Simulation summary

trigonal magnesium orthosilicate (Mg₂SiO₄) in P3̄m1, C_Si center, substitution level 1/4 by HSE => computed width of the largest electronic gap close to EF 6.436 eV, computed energy gap between occupied and unoccupied states 6.436 eV; vs measured: undoped Mg2SiO4 (forsterite, Pnma): band gap = 8.7 eV (300 K, normal-incidence specular reflectance)
tetragonal CdCl₅Cs₃ in I4/mcm by MS0 => computed width of the largest electronic gap close to EF 4.303 eV, computed energy gap between occupied and unoccupied states 4.303 eV
monoclinic FMg₆Nb₄O₁₅ in Cm by DSH (remark: doubtful) => computed width of the largest electronic gap close to EF 3.712 eV
triclinic Bi₂F₁₂Mg in P1̄, O_F center (site 4 of 6), substitution level 1/24 by HISS => computed width of the largest electronic gap close to EF 4.663 eV, computed energy gap between occupied and unoccupied states 4.663 eV, net spin magnetic moment per cell 1 μ_B, maximum atom-resolved spin moment 0.921 μ_B
tetragonal Br₃CsLi₂ in P4̄m2, I_Br center (4-fold site), substitution level 1/24 by GGA-PBEsol => computed width of the largest electronic gap close to EF 4.435 eV, computed energy gap between occupied and unoccupied states 4.435 eV
monoclinic GaLa₂N₃ in C2/c by HSE => computed width of the largest electronic gap close to EF 2.639 eV, computed energy gap between occupied and unoccupied states 2.639 eV
trigonal Br₆GePb₂ in P3̄1m, neutral Arᵢ center, 27-site supercell by HSE => computed width of the largest electronic gap close to EF 2.971 eV, computed energy gap between occupied and unoccupied states 2.971 eV
RbAlPH in P63mc, As substituting for P, 1 in 18 by DD-RSH-CAM => computed width of the largest electronic gap close to EF 3.519 eV, computed energy gap between occupied and unoccupied states 3.519 eV